Simulation summary

| formula | space group | functional | remark | N(E) within ~0.4 eV of E_F [states/eV per atom] |
|---|---|---|---|---|
| B4 Si1 | R-3m, rhombohedral | LDA | doubtful | 0.056 |